DFT results

Ru(0001)/w-Al0.67Sc0.33N(0001)/Ru(0001) junction in short circuit, 8 cation planes thick, ordered alloy with zigzag chains of the rarer cation, hcp Ru strained to fit the film, abrupt single-domain model, polarized from bottom to top, with one N moved from the film's outermost layer into the electrode at the top interface, one per 83 Å², neutral cell, planes counted from the interface that the polarization points away from by r2SCAN+rVV10 (remark: not checked against measurements) -> mean Bader charge per cation in cation plane 1 2.20 e, mean Bader charge per cation in cation plane 2 2.23 e, mean Bader charge per cation in cation plane 3 2.23 e, mean Bader charge per cation in cation plane 4 2.23 e, mean Bader charge per cation in cation plane 5 2.23 e, mean Bader charge per cation in cation plane 6 2.22 e
interstitial O in amorphous In-Zn oxide (In:Zn = 1:1), at a site where it rests at charge 0 as a peroxide ion, with O bonded to Zn at 1.96 Å, Zn at 2.09 Å, and O bonded to Zn at 2.06 Å, In at 2.13 Å, Fermi level at the conduction band minimum, against ½O2 by DD-PBE0 (remark: a learned potential made the glass; not checked against measurements, and a related check on crystals missed; one site in one model) -> E^f (q = 0) 0.92 eV, E^f (q = -2) -0.64 eV